Formula, Symmetry, Case, Method, Calculated Eg [eV]
RbAlSi, P63/mmc, -, HSE06, 0.78
hafnium zirconium titanium oxide (HfZr₂TiO₈), "P-42m, tetragonal", +0.5% biaxial strain in the (100) plane, RS-DDH, 5.41